DFT results

formula; space group; case; functional; remark; result; lab value
ReMo2TaS8; Pmm2; -; rev-vdW-DF2; -; average DOS within approximately ±0.4 eV of the Fermi level 0.413 states/eV per atom; -
Tl3NSeS2; Cm; -; PET-MAD-S 1.6 (machine-learned potential); doubtful: it relaxed to a cell whose proportions differ from the given one's by over 8%; mean atomic volume 24.8 Å^3/atom; -
Sc4SeTe2S3; -; 2D sheet; MACE-MPA-0 (machine-learned potential); -; E_form -1.45 eV atom⁻¹; -
Sn4S2TeSe; -; 2D sheet; PBE; -; valence band maximum below the vacuum level 4.14 eV; -
ZnCdS2; P3m1; -; PBE0@PBE; -; calculated E_gap 3.20 eV; -
TaW7; P-4m2; -; GFN1-xTB (tight binding); -; mean atomic volume 17.3 Å^3/atom; -
AlTi2N; P6_3/mmc; Zn_Al center, 1 in 8; r2SCAN; -; ΔE_sub 0.62 eV; -
Na4HgP2; R-3m; Si substituting for P, 1 in 8; r2SCAN; -; ΔE_sub 2.23 eV; -
CdCl2-type NiCl2; R-3m; 2D sheet, 2 layers; LDA+U; -; highest spin magnetic moment among all atomic sites 1.658 μ_B; -
Ag; Fm-3m; (111) surface, 9.6 Å film; MEAM (force field); -; γ_surf 0.83 J m-2; Ag (Fm-3m): mean surface energy = 1.14 J/m² (crystal-vapor)
chalcopyrite SnCdAs2; I-42d; -; SevenNet-l3i5 (machine-learned potential); -; E_form -0.14 eV atom⁻¹; formation enthalpy = -60.7 kJ/mol
Ni3Co3Pd2Fe; P31m; -; PBEsol; -; total magnetic moment per atom 1.18 μB/atom; -
Zn3Cd2S5(11-20); R3m; 5.9 Å film; PBE+D3(BJ); doubtful: it includes the strain energy of another functional's geometry; γ_surf 0.59 J m-2; -
wurtzite InN; P63mc; neutral In vacancy, 36-atom cell; PBEsol; doubtful; highest spin magnetic moment among all atomic sites 0.450 μ_B; -
WGe2; I4/mmm; neutral V_W center, 48-atom cell; PBEsol; -; "mean outward relaxation of the nearest neighbours around the defect -0.052 Å; maximum displacement of a host atom from its unrelaxed position 0.062 Å"; -
Ga2Zr(010); Cmmm; 19.5 Å film; PBE; -; work function φ 3.91 eV; -
Li5Al4; P-3m1; (10-10) surface, 15.4 Å film; PBE+D3(BJ); doubtful: it includes the strain energy of another functional's geometry; γ_surf 1.23 J m-2; -
ZnMgF4(100); Cmmm; 6.7 Å film; PBE; -; valence band maximum below the vacuum level 9.17 eV; -
Ti2S3Se; Cm; 2D sheet, 2 layers; LDA; -; energy of cleavage 0.33 J m-2; -
MoSiC2(11-20); P3m1; 9.3 Å film; r2SCAN+rVV10; -; work function φ 4.60 eV; -
AlGa4Sb5; Imm2; -; PBE; -; E_form -0.17 eV atom⁻¹; -
MoWSi4(100); C2/m; 7.9 Å film; WC; -; work function φ 4.49 eV; -
TiGeSi2N4O2; P1; -; LDA; doubtful: it includes the strain energy of another functional's geometry; mixing enthalpy with respect to Cc GeSiN2O and Cc TiSiN2O 8.075 meV/atom; -
HfSiN2O; Cm; -; PBE; -; mean Hf–neighbor distance (4 nearest neighbors) 2.055 Å; -